## Ru$_{2}$PtNiAl$_{4}$ (P4/mmm, #123), (110) surface, 4.3 Å thin film
GGA-PBEsol results
remark: doubtful
density of states within about 0.2 eV of the Fermi level: 0.812 states/eV per atom